{"formula": "MgZnO2", "sg": "R3m", "xc": "PBEsol on HSE06 bands with spin–orbit coupling", "electron mobility (directional average, 300 K) [cm²/(V s)]": 197.6, "μ_e in the basal plane at 300 K [cm²/(V s)]": 196.8, "c-axis electron mobility at 300 K [cm²/(V s)]": 199.1, "average electron mobility μ_e parallel to the strain plane at 300 K [cm²/(V s)]": 196.8, "electron mobility μ_e normal to the strain plane at 300 K [cm²/(V s)]": 199.1}